DFT results

With optB88-vdW//r2SCAN+rVV10, we obtain for the reaction Ru(dmbd)(CO)3 → Ru(dmbd)(CO)2* + CO (Ru(dmbd)(CO)3 = tricarbonyl(2,3-dimethylbutadiene)ruthenium) at a full inhibitor layer of trimethoxy(propyl)silane (bound by Si(nPr)(OMe)3 + H* → SiC5H13O2* + CH4O; 2.8 per nm²), less one molecule per cell, on amorphous SiO2 with 4.1 OH/nm² (surface cell area 1.45 nm²) (remark: not checked against measurements; from a constrained structure, not a true saddle; one patch of a glass that a learned potential made; the products lie above the transition state; the slab has a lower form) a transition-state energy relative to the separated reactants of 0.93 eV.